When a palladium dopant on a tungsten site in hP12-WB2 (6.25% Pd) is calculated with DFT (r2SCAN), the lattice parameter a is 3.014 Å, the c is 14.00 Å, the average distance from the dopant site to its 10 nearest neighbors is 2.424 Å and the relative change in mean atomic volume is 0.511 %.
We ran DFT (r2SCAN) on a mercury dopant on a silver site in MgAg2SiSSe3 (No. 8) (1 in 8) and found that its lattice parameter a is 7.989 Å, its b-axis lattice constant is 8.091 Å, its c is 7.171 Å and its relative change in mean atomic volume is 0.924 %.
When a tin dopant on an arsenic site in Rb4PtAs2 (No. 166) (1 in 8) is calculated with DFT (r2SCAN), the lattice parameter a is 5.897 Å, the c is 28.60 Å, the average distance from the impurity site to its closest neighbour is 2.505 Å and the relative change in mean atomic volume is 2.297 %.
We ran DFT (r2SCAN) on Pt substituting for Ni in MnPdNiAu (I-4m2) (1 in 8) (remark: doubtful) and found that its lattice parameter a is 3.918 Å, its c is 7.588 Å, its average distance from the dopant site to its 12 nearest neighbors is 2.775 Å and its relative change in mean atomic volume is 1.345 %.
When an aluminum dopant on a tin site (site 1 of 2) in MgPbSn2Te4 (No. 10) (1 in 8) is calculated with DFT (r2SCAN), the lattice parameter a is 7.705 Å, the b-axis lattice constant is 4.455 Å, the c is 7.726 Å and the relative change in mean atomic volume is -1.345 %.
We ran r²SCAN+rVV10 on TaW3S3Se5 (No. 8) and found that its lattice parameter a is 26.16 Å, its b-axis lattice constant is 3.292 Å and its c is 5.701 Å.
We ran r²SCAN+D3(BJ) on As substituting for S (site 5 of 6) in W2MoS6 (P1) (1 in 24) and found that its lattice parameter a is 3.184 Å, its b-axis lattice constant is 7.107 Å, its c is 7.802 Å, its average distance from the dopant site to its 3 nearest neighbors is 2.529 Å and its relative change in mean atomic volume is -0.538 %.
When Si2GeSn (No. 115) is calculated with DFT (PBEsol), the lattice parameter a is 4.073 Å and the c is 5.792 Å.
We ran DFT (r2SCAN) on WAlO4 (Cmmm) and found that its lattice parameter a is 6.335 Å, its b-axis lattice constant is 6.639 Å and its c is 2.824 Å.
When FeTi2Si2 (C2/m) is calculated with DFT (r2SCAN), the lattice parameter a is 9.313 Å, the b-axis lattice constant is 3.771 Å and the c is 8.913 Å.
When NaGaTe2 (No. 122) is calculated with DFT (r2SCAN), the lattice parameter a is 7.151 Å and the c is 10.55 Å.
When Ti2TaRu6Al3 (P-3m1) is calculated with DFT (r2SCAN), the lattice parameter a is 4.304 Å and the c is 10.54 Å.
When a lithium dopant on a magnesium site (site 2 of 2) in Mg2SnZnO4 (No. 6) (6.25% Li) is calculated with DFT (r2SCAN), the lattice parameter a is 5.466 Å, the b-axis lattice constant is 3.327 Å, the c is 5.926 Å, the average distance from the dopant site to its 4 nearest neighbors is 2.071 Å and the relative change in mean atomic volume is 0.005 %.
We ran DFT (r2SCAN) on Sr3Au2Ge2 (No. 12) and found that its lattice parameter a is 11.35 Å, its b-axis lattice constant is 4.709 Å, its c is 7.761 Å, its ρ is 6.825 g cm⁻³, its average distance from each atom to its closest neighbor is 2.865 Å and its lattice parameter β (conventional cell) is 109.8 deg.
We ran DFT (r2SCAN) on LaIrCoSi2 (No. 119) and found that its lattice parameter a is 4.036 Å and its c is 10.39 Å.
When N substituting for O (site 1 of 3) in HfAsO4F (C2/m) (1 in 16) is calculated with hybrid DFT (HSE06), the lattice parameter a is 8.801 Å, the b-axis lattice constant is 6.674 Å, the c is 6.475 Å, the average distance from the impurity site to its closest neighbour is 1.714 Å and the relative change in mean atomic volume is 0.714 %.